crystal & case & method & remark & quadrupole coupling C_Q of ¹¹⁵In [MHz] & field-gradient asymmetry η \\
\hline
amorphous InGaZnO4 of low density (5.24 g/cm³) & In atom (bonded to 5 O and 1 H; to 5 O without the defect; 1.94 Å from the defect) at an O vacancy holding one H (charge +1; as H on metal; the missing O was bonded to 2 In and 1 Zn; nearest metals In at 2.0 Å, In at 2.1 Å, Zn at 2.2 Å, Zn at 3.1 Å and Ga at 3.2 Å) & r²SCAN & such values missed their lab check, which had only other elements; a learned potential made the glass & -151 & 0.69 \\